Q: What does rev-vdW-DF2 give for the splitting of adsorbed HfBr₂ into adsorbed HfBr and one bromine adatom on the silicon-terminated (210) face of HfSi (axis lengths b < c < a)?
A: The Hf-Br distance in the transition state (breaking bond) is 3.52 Å, the magnitude of the transition state's imaginary frequency (rigid slab) is 21 cm-1, the net Bader charge on the adsorbate in the transition state is -0.28 e and the zero-point correction to the forward barrier is -0.01 eV.